First-principles data

Q: What does PBEsol give for Sr substituting for Na in NaH3PNO3 in P63 (1 in 6) (remark: doubtful: the cell isn't fully relaxed)?
A: The substitution energy is 0.86 eV.

Q: What does HSE06 give for the (010) surface of orthorhombic disodium acetylide in No. 71 (16.2 Å thin film)?
A: The ionization potential (IP) is 6.06 eV.